Simulation summary

intermetallic PaIr3 [Pm-3m], under biaxial strain of +2.4% in the (001) plane, other dimensions fixed; r2SCAN; calculated band gap 0.00 eV
monoclinic indium monoselenide, uniaxial [010] strain of +1.5%; PBE+D3(BJ); lattice constant a 11.88 Å; lattice constant b 4.202 Å; lattice constant c 4.446 Å; density 6.194 g/cm³; mean distance to the nearest neighbour 2.685 Å; shortest distance from Se to its first shell of neighbours 2.685 Å; vs measured: unstrained InSe (rhombohedral, R3m): density = 5.53 g/cm³
Hf3ZrO8 [Amm2], -1.6% uniaxial strain along [100]; PBEsol; lattice constant a 3.515 Å; lattice constant b 7.212 Å; lattice constant c 10.31 Å; density 9.588 g/cm³; mean distance to the nearest neighbour 2.067 Å; shortest distance from Zr to its first shell of neighbours 2.059 Å
intermetallic Co2Ag3Cu [P2/m]; PET-OMat-S (machine-learned potential); shear modulus (Hill average) 28.56 GPa; Young's modulus (Hill average) 78.93 GPa; Poisson's ratio (Hill average) 0.382; longitudinal speed of sound in a polycrystal 3.963 km/s; transverse speed of sound in a polycrystal 1.734 km/s; elastic Debye temperature 237.9 K
bismuth aluminum oxide BiAlO3 [Pmm2], 3 GPa; WC (remark: doubtful); volume 11.6 Å³/atom
YMn2SbO6 [R3]; PBE+U; volume 12.8 Å³/atom
Fe6ZnGa [P2/m]; MACE-MPA-0 (machine-learned potential); lowest optical phonon at the zone centre (negative if imaginary) 53.39 cm⁻¹
BaSrPt10 [P6/mmm]; PBE; formation energy -0.51 eV/atom